DFT results

| Crystal | System | Theory | Remark | Segregation energy from a substitutional site in bulk Cu (negative if bound) (most stable site) [eV] |
|---|---|---|---|---|
| P at the Σ27 (115)[1-10] symmetric tilt grain boundary in fcc Cu | one solute atom per 1.00 nm² | RPBE | the same calculation in r2SCAN missed its lab check | -0.23 |